r2SCAN run on orthorhombic PtSrO3(011) [No. 62] (remark: may be polar) finished: surface formation energy = 1.3 J m-2
r2SCAN+rVV10 run on monoclinic In15MnTe7Se16Cl [No. 8] finished: average volume per atom = 34 Å³ per atom
r2SCAN+rVV10 run on BaAg2O2 [I41/amd], (103) surface finished: surface formation energy = 0.9 J m-2
PBEsol run on monoclinic V3AlMg2Ag2O12(110) [No. 9] (remark: may be polar) finished: surface formation energy = 0.8 J m-2
r2SCAN+rVV10 run on Mg3ZnTeSe3 [P3m1] finished: calculated density = 3.91 g/cm3, ΔE vs. competing phases = 29 meV atom⁻¹, cohesive energy per atom = 3.43 eV atom⁻¹
r2SCAN+D4 run on monoclinic B2TeO6 [No. 14] finished: ΔEf = -1.8 eV atom⁻¹
HSE06 run on orthorhombic CdAc2O4 [No. 61] finished: calculated band-gap energy = 3.0 eV
r2SCAN run on tetragonal Al6AuLa [No. 123] finished: ΔEf = -0.4 eV atom⁻¹